| compound | case | theory | remark | mean density of states in a window of roughly ±0.4 eV centred on EF [states/eV per atom] |
|---|---|---|---|---|
| 2H-niobium(IV) sulfide | P_S, with 6.25% phosphorus | HSE06+D3(BJ) | doubtful: the cells may differ in a second way, such as a distortion that only some of them made, so their differences needn't come from the stated change | 0.376 |